1. TaNb2C3 [P-6m2], cell parameters taken from TaMo2C3: GGA-PBEsol ⟨dNN⟩ 2.204 Å, mean bond length between the Nb site and its 6 nearest neighbours 2.206 Å
2. Ti3Cu3SiGe2 [P-62m], cell parameters taken from Sc3Cu3SiGe2: r²SCAN ⟨dNN⟩ 2.567 Å, mean bond length between the Ti site and its 15 nearest neighbours 3.028 Å
3. ScIr2Al3 [P6/mmm], cell parameters taken from YIr2Al3: r²SCAN ⟨dNN⟩ 2.652 Å, mean bond length between the Sc site and its 18 nearest neighbours 3.288 Å
4. Mg2PtCu [I4/mmm], cell parameters taken from Mg2PtPd: r²SCAN ⟨dNN⟩ 2.731 Å, mean bond length between the Cu site and its 12 nearest neighbours 2.830 Å